Computed values

With CCSD(T)//ωB97X-D3(BJ), we obtain for gaseous TiF2(NH2) (name: amidodifluorotitanium) (remark: not checked against measurements) an adiabatic ionization energy (AIE) of 8.11 eV and an EA (vertical) of 0.49 eV. Calculations on the gas-phase association complex of HfI<sub>4</sub> and Si(NH<sub>2</sub>)(OSiH<sub>3</sub>)<sub>3</sub> preceding formation of Hf(NHSi(OSiH<sub>3</sub>)<sub>3</sub>)I3 with loss of HI (singlet; second reactant: a molecular model of an amino group on oxide; surface modeled: silicon oxynitride) with ωB97X-D3(BJ) yield a S − S(separated reactants) at 298 K and 1 bar of -238.9 J/(mol K), a Hf···O separation in the additional bonding contact between the reactants of 2.33 Å, a MBO(Hf–O) for the additional bond between reactants 1 and 2 of 0.29 and a net charge of the first reactant fragment from Hirshfeld population analysis of -0.21 e. With BEEF-vdW on rescaled rev-vdW-DF2 geometries, we obtain for atomic phosphorus on Ir(111) (P at 1.7 at./nm², strongest binding site) (remark: the same calculation in rev-vdW-DF2 missed its lab check on pure metals) a reaction energy ΔE of PH<sub>3</sub>(g) → P(ads) + 3/2 H<sub>2</sub>(g) (ΔE < 0 exothermic) of -2.18 eV. Calculations on an O atom (bonded to 4 In; 3.79 Å from the defect) at an O vacancy holding one H (charge +1; as H on metal; the missing O was bonded to 3 In and 1 Ga; nearest metals In at 2.1 Å, In at 2.4 Å, In at 2.5 Å, Ga at 3.2 Å and Ga at 3.4 Å) in amorphous In-Ga oxide (In:Ga = 3:1) with r2SCAN meta-GGA (remark: not checked against measurements; a learned potential made the glass; includes a lasting rearrangement of the glass; without the cell's charged background, about 0.2 eV higher per unit of positive charge; with the core hole its sign may differ) yield an O 1s binding energy shift in the initial-state approximation, relative to the O mean in the pristine film of 0.30 eV and a defect-induced initial-state shift in the O 1s binding energy of the same atom of -0.09 eV.